Simulation summary

am-HfO$_{2}$ with a surface OH concentration of 6.7 per nm², O atom (in C6H17HfN2O; bonded to H and Hf; donating an H bond to O) of the adsorbed product of the step O-Hf(NEtMe)3* + H2O → O-Hf(NEtMe)2(OH)* + HNEtMe (earlier: Hf(NEtMe)4 binds at O-H and loses NEtMe as HNEtMe), adsorbed at an areal density of 0.84/nm² | HSE06 ΔSCF on r2SCAN+rVV10 geometries (remark: its lab check passed, but had no case like this; one small patch, and a learned potential made the glass; the product may have lower forms) | O 1s binding energy (referenced to the vacuum level of the adsorbate-free surface, calibrated to one measured line) 535.17 eV | O 1s core-level shift with respect to the substrate line 0.82 eV
(101) surface of α-cristobalite SiO$_{2}$ with a single-silanol density of 4.9 nm⁻², surface O atom (bonded to Si, and to Si of the adsorbate; 0.1 Å above the adsorbate-free surface's top heavy atom) beside the adsorbed product of the step O-SiH(NMe2)2* + NH3 → O-SiH(NH2)(NMe2)* + HNMe2 (earlier: SiH(NMe2)3 binds at O-H and loses NMe2 as HNMe2), adsorbed at an areal density of 0.61/nm² | HSE06 ΔSCF on r2SCAN+rVV10 geometries (remark: its lab check passed, but had no case like this; the product may have lower forms) | O 1s binding energy (referenced to the vacuum level of the adsorbate-free surface, calibrated to one measured line) 537.91 eV | O 1s core-level shift with respect to the substrate line -0.04 eV